We ran r²SCAN+U on MnAs2O6 [P-31m] and found that its largest site-resolved magnetic moment is 4.34 μB, its magnetisation μ$_{0M}$ is 0.00 T and its ferromagnetic stabilization energy relative to the lowest competing magnetic order is -4 meV per magnetic atom.
When Ba2V3O9 [P21] is calculated with r²SCAN+U+rVV10, the largest site-resolved magnetic moment is 0.71 μB, the magnetisation μ$_{0M}$ is 0.00 T and the ferromagnetic stabilization energy relative to the lowest competing magnetic order is -2 meV per magnetic atom.
We ran r2SCAN on Y$_{3}$Ca [P6$_{3}$/mmc, hexagonal] and found that its largest site-resolved magnetic moment is 0.38 μB, its magnetisation μ$_{0M}$ is 0.00 T, its magnitude of the spin polarisation P at the Fermi energy is 0.00 % and its ferromagnetic stabilization energy relative to the lowest competing magnetic order is -8 meV per magnetic atom.
We ran r2SCAN on Bi$_{7}$GeRu$_{16}$O$_{48}$ [P$\bar{3}$1m, trigonal] and found that its largest site-resolved magnetic moment is 1.30 μB, its magnetisation μ$_{0M}$ is 0.00 T, its magnitude of the spin polarisation P at the Fermi energy is 0.00 % and its ferromagnetic stabilization energy relative to the lowest competing magnetic order is -61.9 meV per magnetic atom.
We ran r²SCAN+rVV10 on Mn$_{2}$GeC [P6$_{3}$/mmc, hexagonal] and found that its largest site-resolved magnetic moment is 2.07 μB, its magnetisation μ$_{0M}$ is 0.00 T, its magnitude of the spin polarisation P at the Fermi energy is 0.00 % and its ferromagnetic stabilization energy relative to the lowest competing magnetic order is -59 meV per magnetic atom.
We ran B3LYP on CrIn$_{8}$Si$_{7}$O$_{28}$ [Cm, monoclinic] (remark: the magnetic order is undecided) and found that its largest site-resolved magnetic moment is 1.52 μB and its magnetisation μ$_{0M}$ is 0.04 T.
We ran r²SCAN+U+rVV10 on Fe$_{10}$OF$_{19}$ [Amm2, orthorhombic] and found that its largest site-resolved magnetic moment is 3.94 μB, its magnetisation μ$_{0M}$ is 0.03 T and its ferromagnetic stabilization energy relative to the lowest competing magnetic order is -38 meV per magnetic atom.
When MnAgPO$_{4}$ [P$\bar{1}$, triclinic] is calculated with r²SCAN+U, the largest site-resolved magnetic moment is 4.19 μB, the magnetisation μ$_{0M}$ is 0.00 T and the ferromagnetic stabilization energy relative to the lowest competing magnetic order is -8 meV per magnetic atom.